Simulation summary

Task: estimate the GGA-PBEsol result for vacancy-ordered double perovskite Cs2RuBr6.
Answer: polycrystalline shear modulus in the Voigt-Reuss-Hill approximation 6.20 GPa, VRH-averaged elastic modulus E 15.86 GPa, single-crystal elastic constant C11 17.84 GPa, single-crystal elastic constant C12 8.93 GPa, single-crystal elastic constant C44 7.74 GPa and maximum local spin moment 1.338 Bohr magnetons

Q: What does GGA-PBEsol give for tetragonal Ag1 Au1 Cd1 S4 Si1 (I-4, No. 82)?
A: The CBM effective mass is 0.12 mₑ.

Task: estimate the PET-OMAD-S (machine-learned potential) result for tetragonal Ge1 In6 N8 Zn1 (P-42m, No. 111).
Answer: single-crystal elastic constant C44 80.61 GPa, Poisson's ratio (Voigt–Reuss–Hill average) 0.318, polycrystalline P-wave velocity 5.623 km s⁻¹, transverse sound velocity v_t of the polycrystalline aggregate 2.902 km s⁻¹ and elastic Debye temperature θ_D 397.2 K

Q: What does PET-MAD-S 1.6 (machine-learned potential) give for orthorhombic Hf1 Y1 Zr2 (Cmmm, No. 65) (remark: without LO-TO splitting)?
A: The highest-frequency Γ mode without LO–TO splitting is 156 1/cm.

Q: What does PET-OMat-S (machine-learned potential) give for Al2B4As5P (Cm)?
A: The mean atomic volume is 16.5 Å³ per atom.

Q: What does r²SCAN give for cubic Pd1 Rh1 Y1 Zn1 (F-43m, No. 216)?
A: The cell length a is 6.475 Å, the ρ is 8.898 g/cm³ and the average nearest-neighbor distance is 2.804 Å.

Task: estimate the GGA-PBEsol result for LT-TiPtGe (ε_[001] = +2%, uniaxial).
Answer: energy relative to the unstrained structure 2.330 meV per atom and σ_uniaxial (tensile > 0) 2.259 GPa

Task: estimate the HSE result for Hf2Nb2Al3 (P6/mmm).
Answer: single-crystal elastic constant C33 226.4 GPa, single-crystal elastic constant C44 75.59 GPa, Poisson's ratio (Voigt–Reuss–Hill average) 0.239, polycrystalline P-wave velocity 5.580 km s⁻¹, transverse sound velocity v_t of the polycrystalline aggregate 3.267 km s⁻¹ and elastic Debye temperature θ_D 412.5 K

Task: estimate the r2SCAN+rVV10 result for rhombohedral Cd1 F6 Pt1 (R-3, No. 148).
Answer: enthalpy of formation -1.94 eV/atom

Q: What does DD-RSH-CAM give for rhombohedral Ga3 O7 P1 (R3m, No. 160)?
A: The calculated electronic band gap is 7.57 eV.

Q: What does vdW-DF-cx give for SrZnSi (P63/mmc)?
A: The enthalpy of formation is -0.47 eV/atom.

Q: What does GGA-PBEsol give for trigonal Cr2 Mo1 Rh9 (P-3m1, No. 164)?
A: The mean density of states in a window of roughly ±0.4 eV centred on E_F is 0.929 states/eV per atom, the spin polarization around the Fermi energy is 32.99 % and the maximum local spin moment is 1.965 Bohr magnetons.